{"formula": "Mo", "sg": "Im-3m", "case": "hydrogen hopping between interstitial positions", "xc": "RPBE on rescaled r²SCAN geometries", "remark": "the same calculation in r2SCAN missed its lab check on activation energies", "migration barrier for diffusion in three dimensions (without zero-point energy) [eV]": 0.16, "migration barrier for diffusion in three dimensions (with zero-point energy from r2SCAN) [eV]": 0.11}
{"formula": "Ag", "sg": "Fm-3m", "case": "F migration by the interstitial mechanism", "xc": "PBEsol on rescaled r²SCAN geometries", "remark": "not checked against measurements", "migration barrier for diffusion in three dimensions (without zero-point energy) [eV]": 0.31, "migration barrier for diffusion in three dimensions (with zero-point energy from r2SCAN) [eV]": 0.31}
{"formula": "Ru", "sg": "P63/mmc", "case": "oxygen hopping between interstitial positions", "xc": "r²SCAN+rVV10 on rescaled r²SCAN geometries", "remark": "the same calculation in r2SCAN missed its lab check on diffusivities; reaching this path from the most stable site may cost more", "migration barrier for diffusion in three dimensions (without zero-point energy) [eV]": 1.45, "migration barrier for diffusion in three dimensions (with zero-point energy from r2SCAN) [eV]": 1.41}
{"formula": "PtAl2", "sg": "Fm-3m", "case": "fluorine hopping between interstitial positions", "xc": "RPBE on rescaled r²SCAN geometries", "remark": "not checked against measurements; a lower, broken-up form of the interstitial isn't counted; one hop wasn't confirmed by a DFT saddle, so a barrier may be higher; in at least one functional the barrier is too small to resolve", "migration barrier for diffusion in three dimensions (without zero-point energy) [eV]": 0.13, "migration barrier for diffusion in three dimensions (with zero-point energy from r2SCAN) [eV]": 0.10}
{"formula": "Ta2C", "sg": "P-3m1", "case": "H migration by the interstitial mechanism", "xc": "RPBE on rescaled r²SCAN geometries", "remark": "not checked against measurements", "migration barrier for diffusion in three dimensions (without zero-point energy) [eV]": 2.72, "migration barrier for diffusion in three dimensions (with zero-point energy from r2SCAN) [eV]": 2.75}
{"formula": "CoAl", "sg": "Pm-3m", "case": "fluorine hopping between interstitial positions", "xc": "PBEsol on rescaled r²SCAN geometries", "remark": "not checked against measurements; run without spin, though r2SCAN would give the crystal moments", "migration barrier for diffusion in three dimensions (without zero-point energy) [eV]": 0.25, "migration barrier for diffusion in three dimensions (with zero-point energy from r2SCAN) [eV]": 0.23}
{"formula": "RhAl", "sg": "Pm-3m", "case": "C migration by the interstitial mechanism", "xc": "RPBE on rescaled r²SCAN geometries", "remark": "not checked against measurements", "migration barrier for diffusion in three dimensions (without zero-point energy) [eV]": 0.39, "migration barrier for diffusion in three dimensions (with zero-point energy from r2SCAN) [eV]": 0.35}
{"formula": "Ni3Al", "sg": "Pm-3m", "case": "oxygen hopping between interstitial positions", "xc": "r²SCAN", "remark": "not checked against measurements; run without spin, though r2SCAN would give the crystal moments", "migration barrier for diffusion in three dimensions (without zero-point energy) [eV]": 0.87, "migration barrier for diffusion in three dimensions (with zero-point energy) [eV]": 0.86}
{"formula": "NbC", "sg": "Fm-3m", "case": "hydrogen hopping between interstitial positions", "xc": "r²SCAN+rVV10 on rescaled r²SCAN geometries", "remark": "not checked against measurements; the barrier differs much at the rougher settings that chose the path", "migration barrier for diffusion in three dimensions (without zero-point energy) [eV]": 0.52, "migration barrier for diffusion in three dimensions (with zero-point energy from r2SCAN) [eV]": 0.38}
{"formula": "Mo3Si", "sg": "Pm-3n", "case": "oxygen hopping between interstitial positions", "xc": "r²SCAN+rVV10 on rescaled r²SCAN geometries", "remark": "not checked against measurements", "migration barrier for diffusion in three dimensions (without zero-point energy) [eV]": 0.87, "migration barrier for diffusion in three dimensions (with zero-point energy from r2SCAN) [eV]": 0.84}
{"formula": "Ir", "sg": "Fm-3m", "case": "F migration by the interstitial mechanism", "xc": "RPBE on rescaled r²SCAN geometries", "remark": "not checked against measurements", "migration barrier for diffusion in three dimensions (without zero-point energy) [eV]": 1.26, "migration barrier for diffusion in three dimensions (with zero-point energy from r2SCAN) [eV]": 1.23}
{"formula": "ScAl", "sg": "Pm-3m", "case": "H migration by the interstitial mechanism", "xc": "PBEsol on rescaled r²SCAN geometries", "remark": "not checked against measurements", "migration barrier for diffusion in three dimensions (without zero-point energy) [eV]": 0.27, "migration barrier for diffusion in three dimensions (with zero-point energy from r2SCAN) [eV]": 0.30}
{"formula": "Ni3Si", "sg": "Pm-3m", "case": "H migration by the interstitial mechanism", "xc": "r²SCAN+rVV10 on rescaled r²SCAN geometries", "remark": "not checked against measurements", "migration barrier for diffusion in three dimensions (without zero-point energy) [eV]": 1.39, "migration barrier for diffusion in three dimensions (with zero-point energy from r2SCAN) [eV]": 1.38}
{"formula": "Rh", "sg": "Fm-3m", "case": "phosphorus hopping between interstitial positions", "xc": "PBEsol on rescaled r²SCAN geometries", "remark": "not checked against measurements; the small cell strains the saddle, raising its energy", "migration barrier for diffusion in three dimensions (without zero-point energy) [eV]": 2.22, "migration barrier for diffusion in three dimensions (with zero-point energy from r2SCAN) [eV]": 2.20}
{"formula": "Ta2AlC", "sg": "P63/mmc", "case": "hydrogen hopping between interstitial positions", "xc": "RPBE on rescaled r²SCAN geometries", "remark": "not checked against measurements", "migration barrier for diffusion in three dimensions (without zero-point energy) [eV]": 2.46, "migration barrier for diffusion in three dimensions (with zero-point energy from r2SCAN) [eV]": 2.56}
{"formula": "NbAl3", "sg": "I4/mmm", "case": "fluorine hopping between interstitial positions", "xc": "PBEsol on rescaled r²SCAN geometries", "remark": "not checked against measurements; a lower path may have been missed; the barrier differs much at the rougher settings that chose the path", "migration barrier for diffusion in three dimensions (without zero-point energy) [eV]": 1.01, "migration barrier for diffusion in three dimensions (with zero-point energy from r2SCAN) [eV]": 1.00}
{"formula": "Nb", "sg": "Im-3m", "case": "carbon hopping between interstitial positions", "xc": "PBEsol on rescaled r²SCAN geometries", "remark": "the same calculation in r2SCAN missed its lab check on diffusivities", "migration barrier for diffusion in three dimensions (without zero-point energy) [eV]": 1.44, "migration barrier for diffusion in three dimensions (with zero-point energy from r2SCAN) [eV]": 1.40}
{"formula": "Ti2CN", "sg": "I41/amd", "case": "hydrogen hopping between interstitial positions", "xc": "r²SCAN", "remark": "not checked against measurements", "migration barrier for diffusion in three dimensions (without zero-point energy) [eV]": 0.57, "migration barrier for diffusion in three dimensions (with zero-point energy) [eV]": 0.44}
{"formula": "Co", "sg": "Fm-3m", "case": "carbon hopping between interstitial positions, ferromagnetic", "xc": "RPBE", "remark": "this method missed its lab check on diffusivities", "migration barrier for diffusion in three dimensions (without zero-point energy) [eV]": 1.79, "migration barrier for diffusion in three dimensions (with zero-point energy) [eV]": 1.75}
{"formula": "AuAl2", "sg": "Fm-3m", "case": "nitrogen hopping between interstitial positions", "xc": "RPBE on rescaled r²SCAN geometries", "remark": "not checked against measurements", "migration barrier for diffusion in three dimensions (without zero-point energy) [eV]": 0.32, "migration barrier for diffusion in three dimensions (with zero-point energy from r2SCAN) [eV]": 0.30}
{"formula": "Cu", "sg": "Fm-3m", "case": "O migration by the interstitial mechanism", "xc": "r²SCAN+rVV10 on rescaled r²SCAN geometries", "remark": "the same calculation in r2SCAN missed its lab check on diffusivities", "migration barrier for diffusion in three dimensions (without zero-point energy) [eV]": 0.63, "migration barrier for diffusion in three dimensions (with zero-point energy from r2SCAN) [eV]": 0.62}
{"formula": "Al", "sg": "Fm-3m", "case": "hydrogen hopping between interstitial positions", "xc": "RPBE on rescaled r²SCAN geometries", "remark": "the same calculation in r2SCAN missed its lab check on activation energies", "migration barrier for diffusion in three dimensions (without zero-point energy) [eV]": 0.19, "migration barrier for diffusion in three dimensions (with zero-point energy from r2SCAN) [eV]": 0.15}
{"formula": "CuAl2", "sg": "I4/mcm", "case": "chlorine hopping between interstitial positions", "xc": "PBEsol on rescaled r²SCAN geometries", "remark": "not checked against measurements", "migration barrier for diffusion in three dimensions (without zero-point energy) [eV]": 1.62, "migration barrier for diffusion in three dimensions (with zero-point energy from r2SCAN) [eV]": 1.61}
{"formula": "RuSi", "sg": "Pm-3m", "case": "F migration by the interstitial mechanism", "xc": "PBEsol on rescaled r²SCAN geometries", "remark": "not checked against measurements", "migration barrier for diffusion in three dimensions (without zero-point energy) [eV]": 0.50, "migration barrier for diffusion in three dimensions (with zero-point energy from r2SCAN) [eV]": 0.46}